Calculated properties

Crystal, Symmetry, Functional, Result
La6Mg2Y, Fmmm, r²SCAN, ρλ product along the least favorable axis 22.2 ×10⁻¹⁶ Ω m²; current spin polarisation P 7 %
Al2BaMgZn, Imm2, r²SCAN, ρλ product along the least favorable axis 18.7 ×10⁻¹⁶ Ω m²
Nb5VMo6, Immm, r²SCAN, ρλ product along the least favorable axis 8.34 ×10⁻¹⁶ Ω m²
Au5GeSb4, I4/mmm, r²SCAN, ρλ product along the least favorable axis 9.58 ×10⁻¹⁶ Ω m²
MnNpO4, Cmmm, r2SCAN+U, ρλ product along the least favorable axis 130 ×10⁻¹⁶ Ω m²; current spin polarisation P 100 %
Ga5Rh6Zr, Cmmm, r²SCAN, ρλ product along the least favorable axis 36.1 ×10⁻¹⁶ Ω m²
TaCuSi2, P4/nmm, r²SCAN, ρλ product along the least favorable axis 43.0 ×10⁻¹⁶ Ω m²
AuLaZn3, I4mm, r²SCAN, ρλ product along the least favorable axis 16.2 ×10⁻¹⁶ Ω m²
PdAg2Au, I4/mmm, r²SCAN, ρλ product along the least favorable axis 11.2 ×10⁻¹⁶ Ω m²
Mo2OsTi8, C2/m, r²SCAN, ρλ product along the least favorable axis 17.5 ×10⁻¹⁶ Ω m²
YFeC, Imma, r²SCAN, ρλ product along the least favorable axis 176 ×10⁻¹⁶ Ω m²
Ca6MgNi, R-3m, r²SCAN, ρλ product along the least favorable axis 28.3 ×10⁻¹⁶ Ω m²